Computed values

compound	space group	system	functional	remark	result
4-atom Sb cluster on TiN(111) terminated by a complete F layer at the positions of the next N layer	-	putative global minimum, unreacted with the surface	DFT (PBEsol)	the same calculation in r2SCAN+rVV10 missed its lab check; an idealized termination	E_b/n relative to isolated gas-phase atoms (positive = bound) 2.64 eV; splitting energy into 2-atom + 2-atom adsorbed clusters 3.47 eV
hafnium zirconium oxide HfZrO4	P-1, #2	substitutional Rh impurity at the Hf site (Rh_Hf), ordered phase of the alloy	DD-RSH-CAM	this charge state isn't settled	distance between Rh and its nearest neighbor O in the +5 charge state 1.84 Å; magnitude of the Rh displacement from its lattice site for defect charge +5 0.34 Å; distance between Rh and its nearest neighbor O in the +3 charge state 1.84 Å; magnitude of the Rh displacement from its lattice site for defect charge +3 0.42 Å; distance between Rh and its nearest neighbor O in the +1 charge state 1.91 Å; magnitude of the Rh displacement from its lattice site for defect charge +1 0.29 Å
cubic gallium aluminum phosphide Ga3AlP4	P-43m, #215	H interstitial defect (H_i), ordered phase of the alloy	r²SCAN with HSE06 band edges	a lower state may be missing	highest stable defect charge state 1 e; q_min (lowest stable charge state) -1 e
vacant O site near the boundary between HfO2 and GaAs(110)	-	4.2 Å into amorphous HfO2 from interface 1, the upper GaAs(110) face against HfO2, site bonded to 4 Hf	TASK	one site in one model; includes a wider rearrangement of the stack; not converged with the cell's size; the same calculation in HSE06 missed its lab check	effective correlation energy U_eff at charge state 0 0.98 eV
shorted FeCAP made of (001)-oriented Pca21 Hf0.5Zr0.5O2 and (111)-oriented, nitrogen-terminated TiN electrodes	-	8 cation planes thick, ordered alloy, rock-salt TiN strained to fit the film, abrupt single-domain model, polarization counted from cubic fluorite, with 1 O added for each outermost cation at its top interface	TASK on r²SCAN+rVV10 geometries	not checked against measurements; an electrode reconstructed; sensitive to spin	up-minus-down polarization difference in n-type SBH, averaged over both electrodes -2.04 eV
zinc-doped BeO, hexagonal BN-like polymorph with planarity enforced, 33.3% cation-site doping	-	zero stress, one Be32Zn16O48 special quasirandom structure (SQS)	r²SCAN+rVV10	not checked against measurements	total energy relative to the wurtzite structure 259.7 meV per formula unit
gallium arsenide GaAs	-	Te-vacancy pair (Te_As–v_Ga), charge-state-specific ground-state geometry	hybrid DFT (HSE06)	the spin is unsure	V_rel (q = 0) -1.6 Å3; minimum dE_f/dε over defect orientations for biaxial tensile strain in the (001) plane, charge state 0 -14 meV/%; upper bound over defect orientations of the formation energy change per unit tensile biaxial strain in the (001) plane, defect charge 0 19 meV/%; rate of change of the formation energy with uniaxial-stress tensile strain along [110], q = 0, lowest value over orientations -26 meV/%; strain derivative of the defect formation energy for uniaxial stress along [110] (tensile strain positive), charge state 0, maximum over defect orientations 18 meV/%
amorphous gallium-zinc oxide (5:1 Ga:Zn)	-	O atom (bonded to 2 Ga and 1 Zn; 2.94 Å from the defect) at an O vacancy holding two H (charge +2; as one H on metal and a hydroxyl; the missing O was bonded to 3 Ga; nearest metals Ga at 1.9 Å, Ga at 2.0 Å, Ga at 2.1 Å, Zn at 3.0 Å and Ga at 3.1 Å)	DFT (r2SCAN)	not checked against measurements; a learned potential made the glass; without the cell's charged background, about 0.2 eV higher per unit of positive charge; with the core hole its sign may differ	O 1s XPS binding energy shift (initial-state approximation) referenced to the mean of all O sites in the defect-free film 0.08 eV; initial-state oxygen 1s core-electron binding energy minus that of the same atom without the defect 0.17 eV
gallium phosphide GaP	-	substitutional Zr impurity at the Ga site (Zr_Ga), charge-state-specific ground-state geometry	hybrid DFT (HSE06)	not checked against measurements	relaxation volume of the defect with charge -1, electron chemical potential at the VBM 12.3 Å3; Ω_rel for q = -1 with E_F at the conduction-band minimum 15.5 Å3; change in formation energy per unit tensile biaxial strain in the (001) plane for charge state -1 with the Fermi level at the valence band maximum -77 meV/%; rate of change of formation energy with axial tensile strain, stress applied along [110] only, charge -1, electron chemical potential at the valence band maximum -38 meV/%
Zr at the Cu Σ11 (332) symmetric tilt GB with [1-10] tilt axis (fcc)	-	solute on the Cu site 3.3 Å away from the interface plane, boundary area of 1.20 nm² per solute atom	DFT (r2SCAN)	this method missed its lab check	E_seg relative to a substitutional site in bulk Cu (negative if bound) -0.21 eV
Q³ α-cristobalite SiO2(101) surface (4.9 SiOH nm⁻²)	-	band of the O-H stretch of hydrogen-bonded OH bonded to Si (2 modes per cell) at the reacting site before the step B-O-H* + HfCl4 → B-O-HfCl3* + HCl (earlier: BCl3 binds at O-H and loses Cl as HCl, then H2O replaces the grafted group's Cl with OH, releasing HCl (twice)), computational cell 1.6 nm² in area	DFT (PBEsol)	not checked against measurements; rough, from few k-points	sum of the two in-plane components of the infrared intensity per cell 2000 km/mol
amorphous indium-gallium oxide (1:5 In:Ga)	-	Ga atom (neighbours O at 1.84, 1.92 and 2.02 Å; H at 1.58 Å; nearest metal Ga at 2.89 Å; 1.58 Å from the defect) at an O vacancy holding one H (charge -1; as H on metal; the missing O was bonded to 3 Ga; nearest metals Ga at 2.0 Å, Ga at 2.2 Å, Ga at 2.2 Å, Ga at 3.4 Å and In at 3.5 Å)	HSE06 ΔSCF on r²SCAN geometries	not checked against measurements; a learned potential made the glass; it may ionize in a larger cell; metals trap two of the electrons, and in HSE06 such forms are almost never as stable as charge +1; without the cell's charged background, about 0.2 eV higher per unit of positive charge	gallium 2p core-level binding energy minus its mean value in the film without defects -0.06 eV